Computed values

Crystal	Symmetry	Functional	Volume [Å³/atom]
Al2 Cu6 Si1	Immm	r2SCAN	12.1
KZn2Sb2	I4/mmm	r2SCAN	27.7
Zr4BeB7	Cmm2	r2SCAN	10.6
O6 Si2 Ti1	C2/c	HSE06	11.7